Simulation summary

HISS predicts that the BaAgSi (112̄0) surface (P6₃/mmc) (10.9 Å slab) has a work function of 3.16 eV. r²SCAN predicts that the (010) surface of La2RuFeSi4 (Amm2) (8.4 Å film) (remark: doubtful) has a work function of 3.73 eV. HSE gives the CoNi (101̄1) surface (P3̄m1) (8.2 Å slab) (remark: doubtful: the cells may be in different spin or electronic states, so their differences needn't come from the stated change) a work function of 4.11 eV. GGA-PBEsol gives the iridium monoboride (100) surface (P4/nmm) (4.3 Å slab) a work function of 5.20 eV. r²SCAN gives a (110)-oriented slab of Zr₄N (~11 Å thick, outermost Zr replaced by Ti) (remark: doubtful) a work function of 3.27 eV. GGA-PBEsol predicts that the Zr₆PdTe₂ (101̄0) surface (P6̄2m) (20.0 Å slab) has a work function of 3.71 eV. LDA predicts that the Mg₃Y₂Sc (110) surface (P4/mmm) (5.2 Å slab) has a work function of 2.98 eV. v2-sregTM gives a (100)-oriented slab of Zr₂Nb (≈8-Å-thick layer) a work function of 3.42 eV. r²SCAN gives the BaCaZn (010) surface (C2/m) (4.4 Å slab) a work function of 2.43 eV. r²SCAN gives the Pt₄CuSn (100) surface (C2/m) (8.8 Å slab) a work function of 5.11 eV. r²SCAN predicts that a (001)-oriented slab of Mg₆Pt₅Ag (~14 Å thick ({101} of the parent tetragonal lattice)) has a work function of 4.23 eV. GGA-PBEsol predicts that the TaZn₃ (101̄0) surface (P6₃/mmc) (11.9 Å slab) has a work function of 4.47 eV.